WMo2 [Fd-3m], on the lattice of WCr2
functional: GGA-PBEsol
lowest zone-centre optic mode frequency (negative when imaginary): 136.1 cm^-1

Cu2GeS2Te [Imm2, #44], +2% uniaxial strain along [010], other dimensions held
functional: SevenNet-l3i5 (machine-learned potential)
lowest zone-centre optic mode frequency (negative when imaginary): 65.30 cm^-1

W2TiC2Si [Cm, #8]
functional: HSE
theoretical E_gap: 0.00 eV

GeNb3C3Sn [Pmm2, #25], +1% biaxial strain in the (001) plane
functional: r²SCAN-L
near-Fermi-level density of states (DOS, window half-width ≈ 0.2 eV): 0.501 states/eV per atom

CaNiAg4 [P-6m2, #187]
functional: optPBE-vdW
E_f: -0.09 eV/atom

Hf2RhAu3 [P4mm, #99]
functional: SevenNet-0 (machine-learned potential)
E_f: -0.68 eV/atom

titanium diselenide [P63mc, #186], -1.6% biaxial strain in the (0001) plane
functional: optB88-vdW
remark: without LO-TO splitting
highest-frequency Γ mode without LO–TO splitting: 309 cm^-1

HfPtZn4 [P6/mmm, #191]
functional: GGA-PBEsol
ab-plane ρ × λ: 18.89 10⁻¹⁶ Ω m²
bulk resistivity × MFP, c direction: 12.85 10⁻¹⁶ Ω m²
Poisson's ratio (Voigt–Reuss–Hill average): 0.314
longitudinal sound velocity vl (polycrystalline): 4.387 km/s
transverse elastic wave velocity in the polycrystal: 2.284 km/s
θD from the mean sound velocity: 309.3 K

Y3Ir2Cu [P4/mmm, #123]
functional: GGA-PBEsol
theoretical E_gap: 0.00 eV

AlInN2 [Pmn21, #31]
functional: MS-B86bl
volume per atom: 13.0 Å3/atom

Ca2AuSb [Fm-3m]
functional: r²SCAN
calculated density: 6.281 g/cm³
nearest-neighbor distance averaged over all atoms: 3.247 angstrom
lattice parameter a: 7.500 angstrom
mean Ca-site bond distance (CN = 8): 3.247 angstrom

NbW3 [Pm-3n, #223]
functional: GGA-PBEsol
theoretical E_gap: 0.00 eV